Computed values

With PBE0, we obtain for ordered Ge₀.₇₅Si₀.₂₅ (space group P3m1) (-1.2% biaxial strain in the (0001) plane) (remark: doubtful: the step to a band edge, which was taken from another method's bands, may not hold here) a calculated electronic band gap of 1.5 eV.
With GLLB-SC, we obtain for HfSi5N8 (space group I-4) a calculated electronic band gap of 5.4 eV.